Simulation summary

- GeVCO<sub>5</sub> in P3<sub>1</sub>, trigonal: PBE+U maximum spin magnetic moment on a single atom 2.720 μB
- Hf2ZrMoN4 in P2/m: DFT (PBEsol) formation energy from the elements -1.6 eV atom⁻¹
- Sc<sub>2</sub>RuAlO<sub>6</sub> in I4/m, tetragonal: DFT (PBE) total magnetic moment per atom 0.1 μB per atom
- GeSi<sub>2</sub>N<sub>4</sub> in P2<sub>1</sub>/m, monoclinic, (001) in-plane biaxial strain of -2%: DFT (PBE) theoretical band-gap energy 3.7 eV
- Sn<sub>5</sub>Se<sub>2</sub>Te<sub>3</sub> in R-3m, rhombohedral, +2.4% axial strain in the [0001] direction: r2SCAN meta-GGA strain energy per atom 2.410 meV/atom, σ (uniaxial, tension positive) 1.056 GPa
- La<sub>2</sub>ScAlO<sub>6</sub> in I4/m, tetragonal, (001) in-plane biaxial strain of +0.8%: DFT (PBE) conduction-band effective mass 0.70 m_0
- ZrI<sub>2</sub>, 2D slab: r2SCAN meta-GGA lattice parameter a 3.772 Å, b-axis length 6.915 Å, ⟨d<sub>NN</sub>⟩ 2.943 Å, separation of the outermost nuclei along the surface normal 4.403 Å
- Li<sub>4</sub>Cl<sub>3</sub>Br in Cmmm, orthorhombic, -3% axial strain in the [100] direction: HSE06@PBE theoretical band-gap energy 6.7 eV
- MnFePtPd in Pmmm, orthorhombic: DFT (PBEsol) maximum spin magnetic moment on a single atom 3.414 μB
- 1T-TiSe<sub>2</sub>: optB88-vdW density of states within about 0.2 eV of the Fermi energy 0.280 states/eV per atom, ⟨v<sub>F</sub>⟩ 3.468 10⁵ m/s
- Ba2Fe4P3Br3 in Amm2, +1.5% uniaxial strain along [100]: DFT (PBEsol) V/N 22 Å3/atom
- Sr<sub>2</sub>AlNbO<sub>6</sub> in P4/mmm, tetragonal, +1.6% biaxial strain parallel to (001), zero out-of-plane strain: PBE0@PBE theoretical band-gap energy 3.2 eV